Calculated properties

1. SbIn3O6 (R3): SevenNet-0 (machine-learned potential) c$_{44}$ 44.46 GPa, isotropic Poisson ratio (VRH) 0.344, polycrystalline longitudinal elastic wave velocity v$_{l}$ 5.064 km/s, shear sound speed (polycrystalline) 2.470 km/s, Debye characteristic temperature from elastic data 345.1 K
2. rhombohedral Zr$_{3}$HfO$_{8}$ (R$\bar{3}$m): SevenNet-0 (machine-learned potential) (remark: without LO-TO splitting) highest phonon wavenumber at q = 0 (without LO–TO splitting) 600 1/cm
3. cubic TiHfLaKO$_{6}$ (F$\bar{4}$3m), at 6 GPa: GGA-PBEsol (remark: doubtful) hole conductivity effective mass (directional harmonic mean) 1.251 m_0
4. cubic CoAuCs$_{2}$F$_{6}$ (Fm$\bar{3}$m): PET-OMat-S (machine-learned potential) (remark: without LO-TO splitting) highest phonon wavenumber at q = 0 (without LO–TO splitting) 329 1/cm
5. rhombohedral hafnium zirconate (R$\bar{3}$m), on the lattice of HfTiO4: TPSS hole conductivity effective mass (directional harmonic mean) 0.691 m_0
6. Mo$_{2}$SeS$_{3}$, isolated sheet, -1.6% uniaxial strain along a shortest lattice vector: GFN1-xTB (tight binding) hole conductivity effective mass (directional harmonic mean) 1.452 m_0, total energy per atom referenced to zero strain 2.044 meV/atom, uniaxial membrane stress (negative in compression) -1.334 N/m
7. tetragonal Zn$_{2}$SSe (P$\bar{4}$m2), -1.2% uniaxial strain along [001]: PBEsol+U V/N 20.8 A^3/atom
8. hexagonal AgYO$_{2}$ (P6$_{3}$/mmc), +2.4% biaxial strain in the (0001) plane: GGA-PBE frequency of the lowest Γ-point optical mode (negative values denote imaginary frequencies) 31.45 1/cm, mean high-frequency relative permittivity 4.856, directionally averaged long-wavelength refractive index 2.204, birefringence n$_{∥}$ − n$_{⊥}$ relative to the optic axis -0.057
9. rhombohedral CrTiC$_{2}$ (R$\bar{3}$m): PET-OMat-S (machine-learned potential) c$_{44}$ 184.3 GPa
10. tetragonal Sc$_{2}$MgO$_{4}$ (I4/mmm): GGA-PBEsol formation energy from the elements -2.96 eV atom⁻¹
11. orthorhombic Nb$_{2}$AlLiO$_{6}$ (Pmm2): r²SCAN largest Li–ligand distance in the first coordination shell 2.261 Å
12. R-niobia: GGA-PBEsol computed energy band gap 2.12 eV; vs experiment: Nb2O5 (phase not stated): band gap = 3.4 eV (approximate)